formula & symmetry & theory & result \\
\hline
apatite-type NaSr₃Y(PO₄)₃F & No. 147 & DFT-r2SCAN & 2p orbital population per F atom (occupied states) 5.8; centre of gravity of the occupied F 2p states with respect to the top of the valence band -2.36 eV \\
LaEuPd4Si4 & P4/mmm & DFT-r2SCAN & 4f orbital population per Eu atom (occupied states) 6.7; centroid of the occupied Eu 4f PDOS (EF = 0) -0.40 eV; 4d orbital population per Pd atom (occupied states) 9.2; centroid of the occupied Pd 4d PDOS (EF = 0) -3.71 eV; 3p orbital population per Si atom (occupied states) 2.8; centroid of the occupied Si 3p PDOS (EF = 0) -3.31 eV \\
Ba3P2Se8 & P-3m1 & r2SCAN+rVV10 & 5p orbital population per Ba atom (occupied states) 6.0; centre of gravity of the occupied Ba 5p states with respect to the top of the valence band -12.94 eV; 3p orbital population per P atom (occupied states) 2.9; 4p orbital population per Se atom (occupied states) 4.8; centre of gravity of the occupied Se 4p states with respect to the top of the valence band -2.24 eV \\
orthorhombic Nb₃Mo₂Rh & No. 65 & DFT-r2SCAN & 4d orbital population per Nb atom (occupied states) 4.1; centroid of the occupied Nb 4d PDOS (EF = 0) -2.63 eV; 4d orbital population per Mo atom (occupied states) 5.3; centroid of the occupied Mo 4d PDOS (EF = 0) -2.29 eV; 4d orbital population per Rh atom (occupied states) 8.2; centroid of the occupied Rh 4d PDOS (EF = 0) -3.41 eV \\